Computed values

CuMg3O4 (R-3m), at the lattice parameters of CdMg3O4 | r²SCAN | average nearest-neighbor distance: 2.160 Å | average Cu-site bond length (6 nearest neighbors): 2.195 Å
La4Al2O (I4/mmm), at the lattice parameters of La4Ga2O | r²SCAN | average nearest-neighbor distance: 2.762 Å | average Al-site bond length (9 nearest neighbors): 3.367 Å
InCrBF6 (P1), spins up-up-down | PBEsol | average nearest-neighbor distance: 1.665 Å
PdPt3Ge8 (Pm-3m), at the lattice parameters of PdPt3Sn8 | r²SCAN | average nearest-neighbor distance: 2.800 Å | average Ge-site bond length (4 nearest neighbors): 2.812 Å